DFT results

Task: estimate the rVV10 result for a 2D form of CoTeS (space group P3m1) (4 monolayers).
Answer: electronic DOS in a window of about ±0.2 eV centered on the Fermi energy 0.604 states/eV per atom

Task: estimate the PBEsol result for the (100) surface of BaCoO3 (space group Cmcm) (8.5 Å film).
Answer: electronic DOS in a window of about ±0.2 eV centered on the Fermi energy 0.653 states/eV per atom and spin polarization around the Fermi energy -45.18 %

Task: estimate the HSE06 result for the (010) surface of Sr2ZnAl3 (space group Cm) (7.0 Å film).
Answer: electronic DOS in a window of about ±0.2 eV centered on the Fermi energy 0.550 states/eV per atom

Task: estimate the rev-vdW-DF2 result for Al2Ti6C (space group Fm-3m).
Answer: electronic DOS in a window of about ±0.2 eV centered on the Fermi energy 1.284 states/eV per atom, spin polarization around the Fermi energy -26.75 % and maximum site-projected spin moment 0.211 μ_B

Q: What does r2SCAN+D4+SOC give for the (110) surface of MgLaCuZn (space group F-43m) (4.9 Å film)?
A: The electronic DOS in a window of about ±0.2 eV centered on the Fermi energy is 0.636 states/eV per atom.

Task: estimate the TM result for RhSc6As2(10-10) surface (space group P-62m) (film thickness 6.3 Å).
Answer: electronic DOS in a window of about ±0.2 eV centered on the Fermi energy 1.047 states/eV per atom

Q: What does PBEsol give for BiY2Te(11-20) surface (space group R-3m) (film thickness 4.4 Å) (remark: doubtful)?
A: The electronic DOS in a window of about ±0.2 eV centered on the Fermi energy is 0.722 states/eV per atom.

Task: estimate the BLYP result for YAsO(100) surface (space group Imm2) (film thickness 5.9 Å) (remark: doubtful: the cell's symmetry or starting geometry may have kept it from a lower structure).
Answer: electronic DOS in a window of about ±0.2 eV centered on the Fermi energy 0.296 states/eV per atom

Q: What does PBEsol give for the (001) surface of TaNiGe (space group Pnma) (10.7 Å film)?
A: The electronic DOS in a window of about ±0.2 eV centered on the Fermi energy is 0.738 states/eV per atom.

Task: estimate the r2SCAN+SOC result for SnPd2Y (space group P63/mmc).
Answer: electronic DOS in a window of about ±0.2 eV centered on the Fermi energy 0.455 states/eV per atom

Task: estimate the SOGGA result for TaTi2Sb(110) surface (space group P4/mmm) (film thickness 7.3 Å).
Answer: electronic DOS in a window of about ±0.2 eV centered on the Fermi energy 1.212 states/eV per atom

Task: estimate the HSE03 result for Mo6Ta5Zr(001) surface (space group Immm) (film thickness 6.8 Å).
Answer: electronic DOS in a window of about ±0.2 eV centered on the Fermi energy 0.880 states/eV per atom

Task: estimate the PBEsol result for ZrTiCrN3 (space group I4mm).
Answer: electronic DOS in a window of about ±0.2 eV centered on the Fermi energy 0.372 states/eV per atom, spin polarization around the Fermi energy -1.05 %, Hill shear modulus 152.1 GPa, VRH Young's modulus 380.2 GPa, elastic stiffness constant C11 468.6 GPa and elastic stiffness constant C12 174.4 GPa

Q: What does LDA give for SnAuPd (space group I4mm)?
A: The electronic DOS in a window of about ±0.2 eV centered on the Fermi energy is 0.379 states/eV per atom and the mean Fermi speed is 8.983 10⁵ m/s.

Q: What does r2SCAN+rVV10 give for Ru4NbTi3(110) surface (space group P4/mmm) (film thickness 10.8 Å)?
A: The electronic DOS in a window of about ±0.2 eV centered on the Fermi energy is 0.635 states/eV per atom.

Q: What does r2SCAN give for Ir3FeRu(100) surface (space group C2/m) (film thickness 9.7 Å) (remark: doubtful)?
A: The electronic DOS in a window of about ±0.2 eV centered on the Fermi energy is 1.052 states/eV per atom, the spin polarization around the Fermi energy is -8.24 % and the maximum site-projected spin moment is 3.040 μ_B.

Q: What does r2SCAN give for AlIrU(10-10) surface (space group P-62m) (film thickness 11.8 Å)?
A: The electronic DOS in a window of about ±0.2 eV centered on the Fermi energy is 0.833 states/eV per atom, the spin polarization around the Fermi energy is 29.65 % and the maximum site-projected spin moment is 2.504 μ_B.

Task: estimate the vdW-DF3-opt2 result for Mo4W3Nb2(11-20) surface (space group P-3m1) (film thickness 8.9 Å).
Answer: electronic DOS in a window of about ±0.2 eV centered on the Fermi energy 0.746 states/eV per atom

Task: estimate the PBEsol result for AuW (space group Pm-3m).
Answer: electronic DOS in a window of about ±0.2 eV centered on the Fermi energy 1.261 states/eV per atom and mean Fermi speed 3.745 10⁵ m/s

Task: estimate the vdW-DF3-opt2 result for NbTiGe(101) surface (space group P4/nmm) (film thickness 9.7 Å).
Answer: electronic DOS in a window of about ±0.2 eV centered on the Fermi energy 1.011 states/eV per atom

Q: What does HSEsol give for CoHfSi2(001) surface (space group Cmcm) (film thickness 3.9 Å) (remark: doubtful)?
A: The electronic DOS in a window of about ±0.2 eV centered on the Fermi energy is 0.522 states/eV per atom.

Task: estimate the r2SCAN+SOC result for Sn2Cu(111) surface (space group Fm-3m) (film thickness 7.4 Å) (remark: doubtful).
Answer: electronic DOS in a window of about ±0.2 eV centered on the Fermi energy 0.345 states/eV per atom

Task: estimate the r2SCAN result for AlInZr2(100) surface (space group I-4m2) (film thickness 8.3 Å).
Answer: electronic DOS in a window of about ±0.2 eV centered on the Fermi energy 0.752 states/eV per atom

Task: estimate the optB86b-vdW result for Ir2TaMg(110) surface (space group P4/mmm) (film thickness 8.5 Å).
Answer: electronic DOS in a window of about ±0.2 eV centered on the Fermi energy 0.609 states/eV per atom